Calculated properties

* amorphous InGaZnO4 of low density (5.53 g/cm³), O atom (bonded to 1 In and 1 Ga; 3.59 Å from the defect) at interstitial H (charge -1; as H on metal; nearest metals Zn at 1.7 Å, In at 1.9 Å, Zn at 3.0 Å, Ga at 3.3 Å and Ga at 3.5 Å): DFT (r2SCAN) (remark: such values missed their lab check; a learned potential made the glass; usually not the lowest form at this charge) ¹⁷O quadrupole coupling C_Q (eQV_zz/h) 4.78 MHz, EFG asymmetry parameter η 0.46